First-principles data

With MS2, we obtain for monoclinic CsS₂Sb [P2₁/c] a theoretical smallest direct gap of 2.29 eV.

With HSE06, corrected for spin-orbit coupling, we obtain for CsAg5Te3 [P42/mnm] a theoretical smallest direct gap of 0.57 eV.

With r2SCANh, we obtain for monoclinic Na₂O₁₂Se₄Zn₃ [C2/c] a theoretical smallest direct gap of 5.09 eV.

With r2SCAN+D4, we obtain for monoclinic K₂S₅Sn₂ [C2/c] a theoretical smallest direct gap of 2.14 eV.